r2SCAN meta-GGA predicts that orthorhombic BaMgPd2In4 in Amm2, orthorhombic has an interband imaginary permittivity ε″ at 0.5 eV of 47, an interband imaginary permittivity ε″ at 0.75 eV of 50, an interband imaginary permittivity ε″ at 1 eV of 44, an interband imaginary permittivity ε″ at 1.25 eV of 37, an interband imaginary permittivity ε″ at 1.5 eV of 29 and an interband imaginary permittivity ε″ at 2 eV of 19.

r2SCAN meta-GGA predicts that YRuGe in Pnma has an interband imaginary permittivity ε″ at 0.5 eV of 44, an interband imaginary permittivity ε″ at 0.75 eV of 27, an interband imaginary permittivity ε″ at 1 eV of 23, an interband imaginary permittivity ε″ at 1.25 eV of 26, an interband imaginary permittivity ε″ at 1.5 eV of 22 and an interband imaginary permittivity ε″ at 2 eV of 16.

r2SCAN meta-GGA predicts that Sr2Ni4BiSb3 in P-4m2 has an interband imaginary permittivity ε″ at 3 eV of 9.2 and an interband imaginary permittivity ε″ at 5 eV of 6.3.

r2SCAN meta-GGA gives orthorhombic ZrFeAl in Imma, orthorhombic an interband imaginary permittivity ε″ at 3 eV of 13 and an interband imaginary permittivity ε″ at 5 eV of 7.6.

r2SCAN meta-GGA predicts that orthorhombic Mg2ZrPt in Cmcm, orthorhombic has an interband imaginary permittivity ε″ at 0.5 eV of 63, an interband imaginary permittivity ε″ at 0.75 eV of 49, an interband imaginary permittivity ε″ at 1 eV of 35, an interband imaginary permittivity ε″ at 1.25 eV of 29, an interband imaginary permittivity ε″ at 1.5 eV of 22 and an interband imaginary permittivity ε″ at 2 eV of 13.

r2SCAN meta-GGA gives Fe4Rh5Cu in P4/mmm an interband imaginary permittivity ε″ at 3 eV of 22 and an interband imaginary permittivity ε″ at 5 eV of 6.3.

r2SCAN meta-GGA gives ScZrPt4Ga2 in P-6m2 an interband imaginary permittivity ε″ at 0.5 eV of 59, an interband imaginary permittivity ε″ at 0.75 eV of 35, an interband imaginary permittivity ε″ at 1 eV of 18, an interband imaginary permittivity ε″ at 1.25 eV of 14, an interband imaginary permittivity ε″ at 1.5 eV of 15 and an interband imaginary permittivity ε″ at 2 eV of 13.

r2SCAN+rVV10 predicts that tetragonal InSn2Sb3 in I4/mmm, tetragonal has an interband imaginary permittivity ε″ at 0.5 eV of 48, an interband imaginary permittivity ε″ at 0.75 eV of 37, an interband imaginary permittivity ε″ at 1 eV of 62, an interband imaginary permittivity ε″ at 1.25 eV of 66, an interband imaginary permittivity ε″ at 1.5 eV of 46 and an interband imaginary permittivity ε″ at 2 eV of 27.

r2SCAN meta-GGA predicts that monoclinic V2W3Mo2 in C2/m, monoclinic has an interband imaginary permittivity ε″ at 3 eV of 21 and an interband imaginary permittivity ε″ at 5 eV of 22.

r2SCAN meta-GGA predicts that Ca2NiGa3 in Cm has an interband imaginary permittivity ε″ at 3 eV of 12 and an interband imaginary permittivity ε″ at 5 eV of 5.6.

r2SCAN meta-GGA predicts that hexagonal SrAu4Zn6 in P-6m2, hexagonal has an interband imaginary permittivity ε″ at 3 eV of 4.8 and an interband imaginary permittivity ε″ at 5 eV of 5.1.

r2SCAN meta-GGA predicts that tetragonal Ca2Ni4Sb3As in P-4m2, tetragonal has an interband imaginary permittivity ε″ at 3 eV of 7.9 and an interband imaginary permittivity ε″ at 5 eV of 7.4.

r2SCAN+rVV10 gives rhombohedral LaAuSnS in R-3m, rhombohedral an interband imaginary permittivity ε″ at 0.5 eV of 10, an interband imaginary permittivity ε″ at 0.75 eV of 9.3, an interband imaginary permittivity ε″ at 1 eV of 10, an interband imaginary permittivity ε″ at 1.25 eV of 22, an interband imaginary permittivity ε″ at 1.5 eV of 14 and an interband imaginary permittivity ε″ at 2 eV of 11.

r2SCAN meta-GGA gives tetragonal Sc4CuAg3 in P4/mmm, tetragonal an interband imaginary permittivity ε″ at 3 eV of 8.0 and an interband imaginary permittivity ε″ at 5 eV of 6.5.

r2SCAN meta-GGA gives LuMo6Se8 Chevrel phase an interband imaginary permittivity ε″ at 3 eV of 13 and an interband imaginary permittivity ε″ at 5 eV of 13.

r2SCAN meta-GGA predicts that orthorhombic Cu2Si in Cmcm, orthorhombic has an interband imaginary permittivity ε″ at 0.5 eV of 81, an interband imaginary permittivity ε″ at 0.75 eV of 66, an interband imaginary permittivity ε″ at 1 eV of 54, an interband imaginary permittivity ε″ at 1.25 eV of 46, an interband imaginary permittivity ε″ at 1.5 eV of 28 and an interband imaginary permittivity ε″ at 2 eV of 22.

r2SCAN meta-GGA predicts that hexagonal IrNb3S6 in P6322, hexagonal has an interband imaginary permittivity ε″ at 0.5 eV of 17, an interband imaginary permittivity ε″ at 0.75 eV of 9.7, an interband imaginary permittivity ε″ at 1 eV of 12, an interband imaginary permittivity ε″ at 1.25 eV of 16, an interband imaginary permittivity ε″ at 1.5 eV of 14 and an interband imaginary permittivity ε″ at 2 eV of 14.

r2SCAN meta-GGA gives tetragonal Ca4Mg3Ga in P4/mmm, tetragonal an interband imaginary permittivity ε″ at 3 eV of 6.0 and an interband imaginary permittivity ε″ at 5 eV of 2.2.

r2SCAN meta-GGA predicts that hexagonal MgRh6As4 in P-6m2, hexagonal has an interband imaginary permittivity ε″ at 0.5 eV of 45, an interband imaginary permittivity ε″ at 0.75 eV of 33, an interband imaginary permittivity ε″ at 1 eV of 30, an interband imaginary permittivity ε″ at 1.25 eV of 24, an interband imaginary permittivity ε″ at 1.5 eV of 20 and an interband imaginary permittivity ε″ at 2 eV of 17.

r2SCAN meta-GGA gives tetragonal YGaSn2 in I4/mmm, tetragonal an interband imaginary permittivity ε″ at 0.5 eV of 71, an interband imaginary permittivity ε″ at 0.75 eV of 54, an interband imaginary permittivity ε″ at 1 eV of 53, an interband imaginary permittivity ε″ at 1.25 eV of 50, an interband imaginary permittivity ε″ at 1.5 eV of 44 and an interband imaginary permittivity ε″ at 2 eV of 37.

r2SCAN meta-GGA predicts that hexagonal PrNiP in P63/mmc, hexagonal has an interband imaginary permittivity ε″ at 0.5 eV of 23, an interband imaginary permittivity ε″ at 0.75 eV of 21, an interband imaginary permittivity ε″ at 1 eV of 22, an interband imaginary permittivity ε″ at 1.25 eV of 22, an interband imaginary permittivity ε″ at 1.5 eV of 14 and an interband imaginary permittivity ε″ at 2 eV of 10.

r2SCAN+rVV10 gives Rb2TlTeS in P21/m an interband imaginary permittivity ε″ at 3 eV of 3.8 and an interband imaginary permittivity ε″ at 5 eV of 6.3.

r2SCAN meta-GGA predicts that Sc2FeCu in Fm-3m has an interband imaginary permittivity ε″ at 3 eV of 10 and an interband imaginary permittivity ε″ at 5 eV of 6.2.

r2SCAN meta-GGA predicts that orthorhombic Sc5Bi in Cmmm, orthorhombic has an interband imaginary permittivity ε″ at 0.5 eV of 54, an interband imaginary permittivity ε″ at 0.75 eV of 46, an interband imaginary permittivity ε″ at 1 eV of 31, an interband imaginary permittivity ε″ at 1.25 eV of 21, an interband imaginary permittivity ε″ at 1.5 eV of 16 and an interband imaginary permittivity ε″ at 2 eV of 13.

r2SCAN+rVV10 gives Sr2Pd3Sb3 in Immm an interband imaginary permittivity ε″ at 0.5 eV of 33, an interband imaginary permittivity ε″ at 0.75 eV of 25, an interband imaginary permittivity ε″ at 1 eV of 17, an interband imaginary permittivity ε″ at 1.25 eV of 15, an interband imaginary permittivity ε″ at 1.5 eV of 14 and an interband imaginary permittivity ε″ at 2 eV of 11.

r2SCAN meta-GGA predicts that orthorhombic Nb2Si in Pnma, orthorhombic has an interband imaginary permittivity ε″ at 3 eV of 17 and an interband imaginary permittivity ε″ at 5 eV of 11.

r2SCAN meta-GGA predicts that tetragonal BiZr2O2 in I4/mmm, tetragonal has an interband imaginary permittivity ε″ at 0.5 eV of 3.8, an interband imaginary permittivity ε″ at 0.75 eV of 9.1, an interband imaginary permittivity ε″ at 1 eV of 13, an interband imaginary permittivity ε″ at 1.25 eV of 14, an interband imaginary permittivity ε″ at 1.5 eV of 14 and an interband imaginary permittivity ε″ at 2 eV of 8.5.

r2SCAN meta-GGA gives orthorhombic Y3Pd4Sn4 in Immm, orthorhombic an interband imaginary permittivity ε″ at 3 eV of 11 and an interband imaginary permittivity ε″ at 5 eV of 8.4.

r2SCAN meta-GGA gives orthorhombic BaRhIn2 in Cmcm, orthorhombic an interband imaginary permittivity ε″ at 3 eV of 10 and an interband imaginary permittivity ε″ at 5 eV of 5.4.

r2SCAN meta-GGA predicts that orthorhombic Y3In11 in Immm, orthorhombic has an interband imaginary permittivity ε″ at 3 eV of 15 and an interband imaginary permittivity ε″ at 5 eV of 3.7.

r2SCAN+rVV10 predicts that Ba2CaSn2Sb4 in C2/m has an interband imaginary permittivity ε″ at 0.5 eV of 31, an interband imaginary permittivity ε″ at 0.75 eV of 29, an interband imaginary permittivity ε″ at 1 eV of 20, an interband imaginary permittivity ε″ at 1.25 eV of 14, an interband imaginary permittivity ε″ at 1.5 eV of 11 and an interband imaginary permittivity ε″ at 2 eV of 12.

r2SCAN meta-GGA gives orthorhombic La5PdAu2 in Pbam, orthorhombic an interband imaginary permittivity ε″ at 3 eV of 7.4 and an interband imaginary permittivity ε″ at 5 eV of 6.2.